Simulation summary

interstitial H in amorphous InGaZnO4 (cooled at 270 K/ps) / HSE06 + transition-state theory with r2SCAN prefactors (remark: a learned potential made the glass; the activation energy is too high, to judge by measurements) / standard deviation over samples of the activation energy of the defect's diffusivity (charge +1, 100 to 400 °C) 0.24 eV
missing oxygen atom in amorphous In-Ga-Zn oxide with In, Ga and Zn in the atomic ratio 2:1:1 / DD-PBE0 + transition-state theory with r2SCAN prefactors (remark: a learned potential made the glass; not checked against measurements) / standard deviation over samples of the activation energy of the defect's diffusivity (charge +2, 100 to 400 °C) 0.19 eV
interstitial H in amorphous In-Si oxide (In:Si = 5:1) / DD-PBE0 + transition-state theory with r2SCAN prefactors (remark: a learned potential made the glass; the activation energy is too high, to judge by measurements on In-Ga-Zn oxides) / standard deviation over samples of the activation energy of the defect's diffusivity (charge +1, 100 to 400 °C) 0.18 eV
O-site vacancy in 1:2 In:Zn amorphous oxide (cation atomic ratio) / HISS + transition-state theory with r2SCAN prefactors (remark: a learned potential made the glass; not checked against measurements) / standard deviation over samples of the activation energy of the defect's diffusivity (charge +2, 100 to 400 °C) 0.25 eV